Computed values

Crystal  Space group  Functional  Result
CdZn(SeCN)4  I-4  r2SCAN  V<sub>zz</sub>(C) -3.43 ×10²¹ V/m²; asymmetry parameter of the electric field gradient at C 0.03; V<sub>zz</sub>(N) -3.07 ×10²¹ V/m²; asymmetry parameter of the electric field gradient at N 0.46; unsigned quadrupole coupling constant (QCC) of N 1.52 MHz; max. NQR freq. (N) 1.31 MHz
Na2Sc2NpS6  C2/m  r2SCAN  electron effective mass along b 1.7 m0; electron effective mass along a 4.0 m0
F<sub>6</sub>InKZr  #163  r2SCAN  n-type DOS effective mass 1.1 m0; N<sub>c</sub> at 300 K 3.1e+19 cm⁻³; energy offset of the second conduction band from the first 1.13 eV; m<sub>h</sub> 2.0 m0; valence-band density-of-states effective mass 2.1 m0; 300 K effective density of valence-band states N<sub>V</sub> 7.7e+19 cm⁻³
CsN<sub>2</sub>Pa  #166  r2SCAN  number of electrons in occupied 2p states per N atom 3.9; mean energy of the filled nitrogen 2p states measured from the valence band edge -1.45 eV
La2Fe2S5  Cmc21  r2SCAN  splitting between the top valence band and the next same-spin band 0.42 eV
Cu<sub>2</sub>KSc<sub>3</sub>Se<sub>6</sub>  #12  r2SCAN shifted to the HSE06 gap  n<sub>∞</sub> 2.72; electronic dielectric constant 7.39; refractive index at a wavelength of 589 nm 3.26; Δn (long-wavelength limit) 0.107; birefringence at 589 nm 0.184; direct absorption onset at α = 1 μm⁻¹ 1.94 eV
AmBaO<sub>8</sub>P<sub>2</sub>  #15  r2SCAN  electron effective mass m* 5.40 m0
PbSc<sub>2</sub>Se<sub>4</sub>  #62  r2SCAN+rVV10 shifted to the HSE06 gap  computed absorption onset relative to the band gap 0.54 eV; direct absorption onset at α = 10 μm⁻¹ 2.89 eV; direct absorption coefficient at 589 nm 0.00 per μm; ideal solar conversion efficiency of a 0.5 micron thick PV cell without phonon-assisted absorption 9.9 %
Pd7Pt2  P-31m  r2SCAN  DOS at the Fermi level (SOC included) 1.72 per eV per atom
AcCs<sub>2</sub>O<sub>12</sub>U<sub>3</sub>  #166  r2SCAN  average Bader volume of Cs 39.2 Å3; average Bader volume of Ac 22.0 Å3; average Bader volume of U 14.2 Å3; average Bader volume of O 17.0 Å3
Al<sub>2</sub>BaSi<sub>2</sub>  #164  r2SCAN  σ<sub>abs</sub>/V for a small spherical nanoparticle in water at λ = 400–700 nm 6.9 μm²/μm³; σ<sub>abs</sub>/V for a small spherical nanoparticle in water at λ = 700–1350 nm 3.3 μm²/μm³
Au<sub>3</sub>Ca<sub>2</sub>Ge<sub>2</sub>In<sub>4</sub>  #65  r2SCAN  volume per atom 23 A^3/atom
BLaS<sub>3</sub>  #11  r2SCAN shifted to the HSE06 gap  n<sub>∞</sub> 2.42; electronic dielectric constant 5.88; refractive index at a wavelength of 589 nm 2.58; Δn (long-wavelength limit) 0.339; birefringence at 589 nm 0.422; direct absorption onset at α = 1 μm⁻¹ 2.89 eV
AuSnSr  #12  r2SCAN  4d-projected local density of states at the Fermi level per eV per strontium atom 0.39; 5d-projected local density of states at the Fermi level per eV per gold atom 0.079; 5s-projected local density of states at the Fermi level per eV per tin atom 0.033; 5p-projected local density of states at the Fermi level per eV per tin atom 0.54
C<sub>9</sub>H<sub>9</sub>NO<sub>3</sub>  #2  r2SCAN+rVV10  number of electrons in occupied 2p states per C atom 2.8; mean energy of the filled carbon 2p states measured from the valence band edge -4.98 eV; number of electrons in occupied 1s states per H atom 0.7; mean energy of the filled hydrogen 1s states measured from the valence band edge -5.81 eV; number of electrons in occupied 2p states per O atom 4.3; mean energy of the filled oxygen 2p states measured from the valence band edge -3.92 eV
Li2Fe3PtO8  R-3m  r2SCAN+U  ħω_p 1.48 eV; r.m.s. Fermi speed 2.14 ×10⁵ m/s; electrical resistivity times electron MFP 51.0 ×10⁻¹⁶ Ω m²; minimum plasma energy ħω_p 1.45 eV; maximum Drude plasma frequency 1.49 eV; resistivity × MFP along the best axis 49.0 ×10⁻¹⁶ Ω m²